Simulation summary

formula, symmetry, system, functional, result, measured
zinc-blende gallium arsenide, No. 216, -, DFT-PBEsol, unit-cell edge length a 5.663 Å, "a = 5.653 Å (zincblende, table headed low temperature)"
monoclinic scandium indium gallium nitride (Sc3InGa2N6), No. 8, "neutral vacant Sc site (Va_Sc) (site 2 of 3), supercell size: 24 atoms, reference: pure elements", DFT (r2SCAN), E_form 9.1 eV, -
Pb2SSe, R-3m, "(10-10) surface, 3.7 Å film", DFT-PBEsol, electron affinity χ 3.8 eV, -
monoclinic silica, No. 9, "(010) facet, 4.3 Å thick film", WC, electron affinity χ 2.7 eV, SiO2 (amorphous): electron affinity 0.9 eV (298 K)